We ran DFT-PBEsol on CaZn [Pnma] and found that its volume is 25 Å³ per atom.

We ran MACE-MPA-0 (machine-learned potential) on TaRhCoCu [F-43m] and found that its volume is 14 Å³ per atom.